DFT results

Al5Ni4Rh (#123) by PBEsol+DMFT => largest persistent d-electron local moment in the paramagnet 0.041 μB, maximum instantaneous local moment of a d shell 1.102 μB, quasiparticle mass enhancement 1.155
Co2W5Mo (#115) by PBEsol+DMFT => largest persistent d-electron local moment in the paramagnet 0.458 μB, maximum instantaneous local moment of a d shell 1.742 μB, quasiparticle mass enhancement 1.336
Ti4CN2 (#139), cell parameters taken from Hf4CN2 by PBEsol+DMFT => largest persistent d-electron local moment in the paramagnet 0.206 μB, maximum instantaneous local moment of a d shell 1.569 μB, quasiparticle mass enhancement 1.261
LuNi4Ga (F-43m) by PBEsol+DMFT => largest persistent d-electron local moment in the paramagnet 0.095 μB, maximum instantaneous local moment of a d shell 1.019 μB, quasiparticle mass enhancement 1.455
CuCN2 (#63) by PBEsol+DMFT => largest persistent d-electron local moment in the paramagnet 0.045 μB, maximum instantaneous local moment of a d shell 0.508 μB, quasiparticle mass enhancement 1.032
GaNbO4 (I-4), on the lattice of GaVO4 by PBEsol+DMFT => largest persistent d-electron local moment in the paramagnet 0.042 μB, maximum instantaneous local moment of a d shell 1.387 μB
Ni4Pt (#87) by PBEsol+DMFT => largest persistent d-electron local moment in the paramagnet 0.329 μB, maximum instantaneous local moment of a d shell 1.052 μB, quasiparticle mass enhancement 2.070
Pd5Ti3 (#123), under biaxial strain of +3% in the (001) plane by PBEsol+DMFT => largest persistent d-electron local moment in the paramagnet 0.185 μB, maximum instantaneous local moment of a d shell 1.613 μB, quasiparticle mass enhancement 1.189
Mo3P (#223), cell parameters taken from V3P by PBEsol+DMFT => largest persistent d-electron local moment in the paramagnet 0.000 μB, maximum instantaneous local moment of a d shell 1.710 μB, quasiparticle mass enhancement 1.074
MoW2Ta2N5 (#156) by PBEsol+DMFT => largest persistent d-electron local moment in the paramagnet 0.122 μB, maximum instantaneous local moment of a d shell 1.701 μB, quasiparticle mass enhancement 1.045
TcBa2H7 (#8), shear strain of +6.75% between the [001] and [010] directions by PBEsol+DMFT => largest persistent d-electron local moment in the paramagnet 0.000 μB, maximum instantaneous local moment of a d shell 1.437 μB
RuLiCl6 (#148) by PBEsol+DMFT (remark: not the ground state) => largest persistent d-electron local moment in the paramagnet 2.331 μB, maximum instantaneous local moment of a d shell 2.676 μB
TiKF2Cl2 (#123) by PBEsol+DMFT => largest persistent d-electron local moment in the paramagnet 0.978 μB, maximum instantaneous local moment of a d shell 1.259 μB
Cu4AgNb (#216) by PBEsol+DMFT => largest persistent d-electron local moment in the paramagnet 0.217 μB, maximum instantaneous local moment of a d shell 1.843 μB, quasiparticle mass enhancement 1.117
AlCoSi (#11) by PBEsol+DMFT => largest persistent d-electron local moment in the paramagnet 0.095 μB, maximum instantaneous local moment of a d shell 1.295 μB, quasiparticle mass enhancement 1.170
Ni2GeO6 (C2/m) by PBEsol+DMFT => largest persistent d-electron local moment in the paramagnet 0.006 μB, maximum instantaneous local moment of a d shell 1.189 μB
B2 RuV by PBEsol+DMFT => largest persistent d-electron local moment in the paramagnet 0.430 μB, maximum instantaneous local moment of a d shell 1.877 μB, quasiparticle mass enhancement 1.365
Al2Co3V (#123), uniaxial [001] strain of +2.4%, laterally clamped by PBEsol+DMFT => largest persistent d-electron local moment in the paramagnet 0.453 μB, maximum instantaneous local moment of a d shell 1.896 μB, quasiparticle mass enhancement 1.662
Sc3Co2Ga (P4/mmm), -3.6% uniaxial strain along [001], other dimensions held by PBEsol+DMFT => largest persistent d-electron local moment in the paramagnet 0.330 μB, maximum instantaneous local moment of a d shell 1.456 μB, quasiparticle mass enhancement 1.516
AgCo3Ca2 (#166) by PBEsol+DMFT => largest persistent d-electron local moment in the paramagnet 0.983 μB, maximum instantaneous local moment of a d shell 1.604 μB, quasiparticle mass enhancement 3.598
ScNi2P2 (P-3m1) by PBEsol+DMFT => largest persistent d-electron local moment in the paramagnet 0.083 μB, maximum instantaneous local moment of a d shell 1.019 μB, quasiparticle mass enhancement 1.200
TiMo2AlC2 (P63/mmc) by PBEsol+DMFT => largest persistent d-electron local moment in the paramagnet 0.112 μB, maximum instantaneous local moment of a d shell 1.742 μB, quasiparticle mass enhancement 1.117
Mn2LuGe2 (#69) by PBEsol+DMFT => largest persistent d-electron local moment in the paramagnet 2.116 μB, maximum instantaneous local moment of a d shell 2.715 μB
PtIrNb6 (#200) by PBEsol+DMFT => largest persistent d-electron local moment in the paramagnet 0.076 μB, maximum instantaneous local moment of a d shell 1.728 μB, quasiparticle mass enhancement 1.105
Rh3Y2Ge (#166) by PBEsol+DMFT => largest persistent d-electron local moment in the paramagnet 0.027 μB, maximum instantaneous local moment of a d shell 1.195 μB, quasiparticle mass enhancement 1.058
CoCu2Br4 (#121) by PBEsol+DMFT => largest persistent d-electron local moment in the paramagnet 2.903 μB, maximum instantaneous local moment of a d shell 2.923 μB
SnRhV (#216), cell parameters taken from TaRhSn by PBEsol+DMFT => largest persistent d-electron local moment in the paramagnet 0.212 μB, maximum instantaneous local moment of a d shell 2.058 μB
FeSi2 (#123) by PBEsol+DMFT => largest persistent d-electron local moment in the paramagnet 0.184 μB, maximum instantaneous local moment of a d shell 1.572 μB, quasiparticle mass enhancement 1.346
AlRuZr4C2 (#187) by PBEsol+DMFT => largest persistent d-electron local moment in the paramagnet 0.170 μB, maximum instantaneous local moment of a d shell 1.498 μB, quasiparticle mass enhancement 1.081
PdTi2ZrO (#140) by PBEsol+DMFT => largest persistent d-electron local moment in the paramagnet 0.281 μB, maximum instantaneous local moment of a d shell 1.631 μB, quasiparticle mass enhancement 1.263
delafossite CoPdO2, [1-100] axis strained uniaxially by +1.5% by PBEsol+DMFT => largest persistent d-electron local moment in the paramagnet 0.093 μB, maximum instantaneous local moment of a d shell 1.035 μB, quasiparticle mass enhancement 1.256
WC-type MoN (P-6m2), +1.2% shear strain between [11-20] and [0001] by PBEsol+DMFT => largest persistent d-electron local moment in the paramagnet 0.112 μB, maximum instantaneous local moment of a d shell 1.698 μB, quasiparticle mass enhancement 1.107